DFT results

| compound | symmetry | case | method | result |
|---|---|---|---|---|
| Ge2N2O | #36 | +2% uniaxial strain along [010], other dimensions held | mBJ | electron band mass 0.38 m₀ |
| LaFCl2 | R3m | - | vdW-DF-cx | average volume per atom 23.7 Å3/atom |
| CrPt6P | #123 | - | PET-OMat-S (machine-learned potential) | formation enthalpy -0.08 eV atom⁻¹ |
| MgHg3S4 | R3m | +2% uniaxial strain along [1-100], other dimensions held | r²SCAN | E_strain 2.590 meV/atom; applied uniaxial stress (σ > 0 for tension) 1.682 GPa |